| crystal | system | functional | remark | result |
|---|---|---|---|---|
| (0001) surface of β-Si3N4 covered with NH2 (6.0 nm⁻²) and NH (6.0 nm⁻²) | reaction N-H* + N-AlMe(OiPr)* → (N)2Al(OiPr)* + CH4 (later ligand exchange; following N-H* + AlMe2(OiPr) → N-AlMe(OiPr)* + CH4; the grafted Al is bonded to one N and two NH2 of the surface), A_cell = 1.50 nm² | HSE06-D3(BJ)//r2SCAN+rVV10 | r2SCAN+rVV10 missed its lab check on barriers; a higher saddle may lie on the way; other bonds change too | activation barrier 1.03 eV; reverse barrier (from the adsorbed products) 1.16 eV |
| (110) facet of MgF2 | ligand transfer F* + GaCl3 → Cl* + GaFCl2, which hands Cl to a top Mg atom (originally bonded to 5 F), 1.58 nm² slab cell | RPBE//r2SCAN+rVV10 | r2SCAN+rVV10 missed its lab check on barriers; no saddle was found; the ligand ends on another atom | activation barrier (from the adsorbed state) 1.10 eV |
| Si0.5Ge0.5(100)-(2×1):H (one H per dimer atom) | etch step (*Ge)(*Si)GeF2 + HF(g) → (*Si)GeF3 + *GeH (HF breaking the Ge-Ge back bond; once the site has reacted with 1 HF), reactive Ge, pre-reaction bond lengths F 1.75, F 1.77, Si 2.39, Ge 2.43 Å, 2.43 Å bond broken, 1.22 nm² supercell | HSE06-D3(BJ)//r2SCAN+rVV10 | r2SCAN+rVV10 missed its lab check on barriers; one random arrangement of the alloy | activation barrier (from the adsorbed state) 2.12 eV; transition-state energy (relative to the separated reactants) 1.72 eV; reverse barrier 1.59 eV |
| GaF3(01-12) at its fivefold site | ligand transfer F* + SiCl4 → Cl* + SiFCl3, which hands Cl to a top Ga atom (originally bonded to 5 F; already with 1 Cl in place of as many F), 2.01 nm² cell | HSE06-D3(BJ)//r2SCAN+rVV10 | r2SCAN+rVV10 missed its lab check on barriers; a higher saddle may lie on the way; other bonds change too; the saddle covers only a later part of the step | activation barrier (from the start of the path) 0.02 eV; transition-state energy (relative to the separated reactants) -0.62 eV |
| monolayer MoS2 with top-side S vacancies at one per 16 top S sites | etch step O2(g) → O (on 1 Mo and 1 S) + O (on 3 Mo) (O2 breaking its O-O bond), A_cell = 1.40 nm² | rev-vdW-DF2//r2SCAN+rVV10 | not checked against measurements; a lower path may exist; a spin crossing wasn't calculated | activation barrier (from the adsorbed state) 0.88 eV; transition-state energy (relative to the separated reactants) -1.42 eV; reverse barrier 2.48 eV |
| GaAs(110) clean surface | reaction AsH2C(CH3)3(g) → AsHC(CH3)3* + H* (dissociative adsorption; AsHC(CH3)3 goes to the Ga atom and H to the As atom) at two top atoms that face each other across a trough (bare Ga and bare As), in-plane supercell area 1.35 nm² | HSE06-D3(BJ)//r2SCAN+rVV10 | r2SCAN+rVV10 missed its lab check on barriers | activation barrier (from the adsorbed state) 0.62 eV; transition-state energy (relative to the separated reactants) -0.64 eV; reverse barrier 0.10 eV |
| SrTiO3 in the amorphous state | reaction Ti-O + H2 → Ti-H + H-O of one molecule with one Ti-O bond, for the bond with the lowest-energy transition state found | rev-vdW-DF2 on r2SCAN+rVV10 geometries | barely checked against measurements; a learned potential made the glass; probably about 0.2 eV too low, to judge by coupled cluster on molecules; the search is unsure in glasses with a metal; reducing the cations instead may be far more favourable; the attacked bond doesn't fully break; includes the molecule's move from another atom, where it may react more easily | activation barrier (from the molecule's lowest state beside the bond) 0.47 eV |
| H-passivated Si(111) | reaction Cl(g) + H* → HCl(g) (abstraction by a radical) at a surface Si atom, A_cell = 1.15 nm² | HSE06-D3(BJ)//r2SCAN+rVV10 with a ωB97M-V cluster correction | r2SCAN+rVV10 missed its lab check on barriers; a lower path may exist; a state is metallic, and so sensitive to the k-mesh; its electronic state is in doubt; other bonds change too; the surface has already gained unpaired spins | activation barrier (from the adsorbed state) 1.02 eV |
| otherwise H-terminated Si(001)-(2×1) with rebonded SB steps | reaction SnH4(g) → SnH3* + H* (dissociative adsorption) at the two atoms of the upper terrace's last dimer (bare Si and bare Si), in-plane supercell area 4.73 nm² | r2SCAN+rVV10 | this method missed its lab check on barriers; no saddle was found | activation barrier (from the start of the path) 0.00 eV |
| α-cristobalite SiO2(101) with 4.9 single silanols per nm² | etch step (*O)2SiCl2 + Cl2(g) → (*O)SiCl3 + *OCl (Cl2 breaking the Si-O back bond; once the site has reacted with 1 HCl), 1.63 nm² cell | HSE06-D3(BJ)//r2SCAN+rVV10 | r2SCAN+rVV10 missed its lab check on barriers; a lower path may exist | activation barrier (from the adsorbed state) 3.08 eV; transition-state energy (relative to the separated reactants) 2.73 eV; reverse barrier 1.45 eV; overall barrier (largest rise from any state to a later one) 3.08 eV |
| otherwise H-covered 2×1 surface of diamond(001) | reaction H2O(g) → OH* + H* (dissociative adsorption) at the two atoms of one dimer (bare C and bare C), in-plane supercell area 1.01 nm² | RPBE//r2SCAN+rVV10 | r2SCAN+rVV10 missed its lab check on barriers | activation barrier (from the adsorbed state) 1.19 eV; transition-state energy (relative to the separated reactants) 1.10 eV; reverse barrier 3.39 eV |
| amorphous TiSi2O6 | reaction Si-O + NH3 → Si-NH2 + H-O of one molecule with one Si-O bond, at one 1.63 Å bond picked as typical, with the attacked Si bonded to 4 O, and the leaving O to 2 Si at an angle of 126° to the bond | PBE0-D3(BJ) on r2SCAN+rVV10 geometries | barely checked against measurements; a learned potential made the glass; other bonds change too; probably about 0.2 eV too low, to judge by coupled cluster on molecules; the search is unsure in glasses with a metal; includes the molecule's move from another atom, where it may react more easily | activation barrier (from the molecule's lowest state beside the bond) 2.34 eV |
| clean Ni(100) | etch step CH3Cl(g) → CH3 (on 2 Ni) + Cl (on 4 Ni) (CH3Cl breaking its C-Cl bond), 0.96 nm² slab cell | r2SCAN+rVV10 | not checked against measurements | activation barrier (from the adsorbed state) 0.43 eV; transition-state energy (relative to the separated reactants) -0.40 eV; reverse barrier 2.38 eV; overall barrier (largest rise from any state to a later one) 0.43 eV |
| GeSe in the amorphous state | reaction Ge-Se + NH3 → Ge-NH2 + H-Se of one molecule with one Ge-Se bond, average of 3 typical bonds | r2SCAN on r2SCAN+rVV10 geometries | barely checked against measurements; a learned potential made the glass; probably about 0.2 eV too low, to judge by coupled cluster on molecules; many such bonds gave no path; at some sites the attacked bond doesn't fully break; a higher saddle may lie on the way; at some sites a higher saddle may lie on the way; at some sites it includes the molecule's move from another atom, where it may react more easily | activation barrier (from the molecule's lowest state beside the bond) 1.58 eV |
| hydroxylated In2O3 (bixbyite) (111), 3.4 bridging OH/nm^2 | reaction O-ZnMe* + H2O → O-Zn(OH)* + CH4 (co-reactant's ligand exchange; following O-H* + ZnMe2 → O-ZnMe* + CH4; the grafted Zn is bonded to one O and one OH of the surface), in-plane supercell area 1.78 nm² | ωB97M-V//r2SCAN+rVV10 | r2SCAN+rVV10 missed its lab check on barriers | activation barrier (from the adsorbed state) 1.48 eV; transition-state energy (relative to the separated reactants) 0.44 eV; reverse barrier (from the adsorbed products) 1.15 eV |
| fluorinated α-Al2O3(0001), with 15.3 F per nm² | ligand transfer F* + SiCl4 → Cl* + SiFCl3, which hands Cl to a top Al atom (originally bonded to 3 O and 3 F; already with 2 Cl in place of as many F), 1.37 nm² cell | ωB97M-V//r2SCAN+rVV10 | r2SCAN+rVV10 missed its lab check on barriers; a higher saddle may lie on the way; a lower path may exist; a surface atom is also pulled from its site | activation barrier (from the adsorbed state) 2.76 eV; transition-state energy (relative to the separated reactants) 2.37 eV; reverse barrier (from the adsorbed products) 1.16 eV; overall barrier (largest rise from any state to a later one, desorption included) 2.76 eV |